First-principles data

zinc-blende gallium arsenide, O–Ga complex (OAs–GaAs), charge +1, C1 symmetry, local vibrational mode: the 2nd highest of 2
functional: HSE06 at r2SCAN's lattice
remark: the ground state's spin is unsure; the cell may be too small
harmonic vibrational frequency (64-site supercell, single k-point): 406 cm⁻¹

amorphous SiO₂ surface with 4.1 OH groups per nm², band of the O-H stretch of hydrogen-bonded OH bonded to Si (the higher in wavenumber of 2 such; one mode per cell) at the reacting site after the step O-H* + O-Hf(OH)3* → (O)2Hf(OH)2* + H2O (earlier: HfCl4 binds at O-H and loses Cl as HCl, then H2O replaces the grafted group's Cl with OH, releasing HCl (three times)), A_cell = 1.5 nm²
functional: rev-vdW-DF2
remark: one small patch, and a learned potential made the glass; the product may have lower forms
mean length of the bonds involved in the stretch: 0.992 Å

initially bare TiN(100), then modified (N replaced by O: 5.6 per nm²), recoil ejection of TiO2 from the surface, kick along the outward normal to the group TiO2 as a whole with ligands that it shared with its neighbours, which has 3 Ti-N and 8 O-Ti bonds to the surface and whose Ti lies 0.27 Å below the highest atom, 0.71 nm² cell at 0 K
functional: r2SCAN
mean Bader charge on the bonded Ti neighbors before the kick: 1.70 e

one NH3 molecule on free-standing monolayer h-BN with a 16-atom hole (four rings, fused as in pyrene) whose 10 rim atoms each carry one H, the relaxed defect's two sides differ, and one is called the upper, at the transition state for passing through
functional: r2SCAN+rVV10
height of its centre of mass above the sheet's mid-plane: 0.02 Å
in-plane c.m. offset from the middle of the defect: 0.88 Å
acute angle between the line from the molecule's N to the mean of its H and the sheet's normal: 89 degrees
atoms-in-molecules (AIM) net charge of the molecule: 0.02 e
distance between the closest pair of molecule N and sheet H atoms: 2.36 Å
shortest H···H contact distance, guest molecule to sheet: 2.32 Å

Cl-decorated (21-31) twin boundary in hcp Ru, areal solute density 1/0.93 nm⁻²
functional: RPBE
remark: only its sign in r2SCAN was checked against measurements
effect of solute on work of separation, per solute atom, Rice-Wang (positive = cohesion-enhancing, negative = embrittling), ground-state solute site on either fracture surface: -4.14 eV

a-HfSiO₄, reaction Si-O + HCl → Si-Cl + H-O of one molecule with one Si-O bond, at the transition state, for one typical 1.65 Å Si–O bond, with the attacked Si bonded to 4 O and the leaving O to 1 Si and 2 Hf at 125° and 137° to the bond
functional: r2SCAN+rVV10
remark: a learned potential made the glass; the highest of 2 saddles; leaves out any barrier to the bond's final parting
distance of the departing oxygen atom from the attacked silicon atom: 1.77 Å
distance of the molecule's chlorine atom from the attacked silicon atom: 2.38 Å
distance between the Cl of the molecule and the transferred H: 2.43 Å
internuclear distance r from the migrating H to the leaving-group O: 0.98 Å

reaction NiCl₂(g) + SiH₂Cl₂(g) → Ni(SiHCl₂)Cl(g) + HCl(g)
functional: ωB97X-D3(BJ)
remark: an atom bridges the metal and another atom in the product
ΔS_rxn at 298 K and 1 bar: -6.7 J/(mol K)
vibrational zero-point term in ΔrH: -4.8 kJ/mol

amorphous Ga-Zn-O with Ga:Zn = 1:1, Zn atom (bonded to 3 O and 1 H; to 4 O without the defect; 1.77 Å from the defect) at an O vacancy holding two H (charge 0; as two H on metals; the missing O was bonded to 1 Ga and 2 Zn; nearest metals Ga at 1.8 Å, Zn at 2.0 Å, Zn at 2.1 Å, Zn at 2.8 Å and Zn at 3.7 Å)
functional: HSE06 on r2SCAN geometries
remark: such values missed their lab check; a learned potential made the glass
electric quadrupole interaction constant C_Q(⁶⁷Zn): -19.9 MHz